1. Ta7VCr2Mn2 (#107): PET-OMat-S (machine-learned potential) formation energy -0.09 eV per atom
2. Ca2Zn3Ga4Sn (#21), Zn-site Cd (CdZn) (8-fold site), 1 out of 9: BEEF-vdW density of states within about 0.4 eV of the Fermi level 0.269 states/eV per atom
3. Mg2Zn2S3Te(010) surface (#8), film 4.0 angstroms in thickness: GGA-PBEsol surface energy 0.35 J/m²
4. Cs2AsP2 (#12): HSE volume 38.2 Å³ per atom
5. LaSAt (#166), S-site As (AsS), 1 out of 8: HSE06+D3(BJ) (remark: doubtful: it includes the strain energy of another functional's geometry) substitution energy 3.59 eV
6. OII-HfO2, Hf-site Gd (GdHf), 12.5% Gd substitution: PBE0 (remark: doubtful) net spin moment of the cell 6.5 μB, largest spin moment on one atom 6.837 μB
7. Fe6BSi2 (#157), neutral Fe-on-Si antisite defect (FeSi), 27-atom supercell, elemental reference states: PET-OMat-S (machine-learned potential) formation energy 1.57 eV
8. ordered Hf0.5Zr0.5Ga3 (#123), neutral Ga vacancy (VGa) (next to 8 Ga, 2 Hf and 2 Zr), 32-atom supercell, elemental reference states: HSE (remark: doubtful: it includes the strain energy of another functional's geometry) formation energy 0.29 eV
9. NaCa3Bi2H(100) surface (#71), film 9.2 angstroms in thickness: r²SCAN surface energy 0.85 J/m²
10. Ag2HgSnS3Se (#8), S-site P (PS) (site 1 of 2), 1 out of 12: r²SCAN+D3(BJ)-ATM (remark: doubtful: it includes the strain energy of another functional's geometry) substitution energy 1.38 eV
11. Zr5Ru (#123): PET-OMAD-S (machine-learned potential) (remark: without LO-TO splitting) highest zone-center phonon 209 cm⁻¹
12. ordered Sc0.5In0.5N (#99), neutral In vacancy (VIn) (site 1 of 3), 48-atom supercell, elemental reference states: r²SCAN+rVV10 (remark: doubtful: it includes the strain energy of another functional's geometry) formation energy 5.09 eV
13. TiMoCN (P3), neutral C vacancy, 36-atom cell: r²SCAN+SOC density of states within about 0.4 eV of the Fermi level 0.377 states/eV per atom
14. Cs2Zn2STe2 (C2/m), (110) surface, 8.2 Å film: HSEsol calculated band gap 2.97 eV
15. rock-salt TaC (#225): LDA density of states within about 0.4 eV of the Fermi level 0.319 states/eV per atom
16. Pb3CdSn3Te7 (#1), neutral Sn vacancy (VSn) (site 2 of 3), 28-atom host supercell: GGA-PBEsol calculated widest gap near the Fermi level 0.284 eV, calculated gap between filled and empty levels 0.000 eV
17. HfTaSi (I4/mmm), (001) surface, 14.5 Å film: TASK work function 2.60 eV
18. Co3NiO8 (R-3m), neutral Ni-on-Co antisite, 24-atom cell: rVV10 density of states within about 0.4 eV of the Fermi level 0.639 states/eV per atom, spin polarisation near the Fermi level -53.48 %, net spin moment of the cell 4.88 μB, largest spin moment on one atom 0.718 μB
19. Co3PdNi2(101) surface (#123), film 4.9 angstroms in thickness: GGA-PBEsol magnetic moment 1.23 μB per atom
20. ZrNbTe4 (C2/m), neutral Zr vacancy, 36-atom cell: rVV10 density of states within about 0.4 eV of the Fermi level 0.552 states/eV per atom
21. HfPd5In4(110) surface (#123), film 4.7 angstroms in thickness: HISS density of states within about 0.2 eV of the Fermi level 0.419 states/eV per atom
22. LaNiSb (P63/mmc), (11-20) surface, 4.4 Å film: HSE (remark: doubtful: this k-mesh is coarse for a metal) electron affinity 3.43 eV
23. ordered Sn0.5Ge0.5Te (#6), neutral Ge-on-Sn antisite defect (GeSn) (site 2 of 2), 32-atom supercell, elemental reference states: GGA-PBEsol formation energy 0.36 eV
24. SrMg5 (#123), neutral Sr vacancy (VSr), 54-atom host supercell: r²SCAN mean outward shift of the defect site's first shell of neighbours -0.073 Å, largest shift of a host atom 0.234 Å
25. KCdFBrCl (#6): PBEsol+D3 (remark: doubtful) hole mass (harmonic mean over directions) 1.278 m_e
26. BiGaSnTe (#160), two-dimensional (2D) nanosheet, 2-layer slab: r²SCAN+D3(BJ) (remark: doubtful) electron affinity 3.84 eV
27. La2Mn2CGe2(010) surface (#12), film 4.1 angstroms in thickness: HSE magnetic moment 1.10 μB per atom
28. ZrTeSe4 (P2/m): rev-vdW-DF2 (remark: without LO-TO splitting) highest zone-center phonon 232 cm⁻¹
29. In2Ga3Al3N8 (#160), N-site C (CN) (site 1 of 8), 12.5% C substitution: TM calculated gap between filled and empty levels 0.000 eV
30. Y2Al3Si2(001) surface (#12), film 6.4 angstroms in thickness: mBEEF work function 3.57 eV
31. La4InCl5 (#12), neutral Cl vacancy (VCl) (site 2 of 3), 30-atom supercell, elemental reference states: GGA-PBEsol formation energy 4.31 eV
32. CaMg5P4 (#164): r²SCAN+D4 hole mass (harmonic mean over directions) 0.357 m_e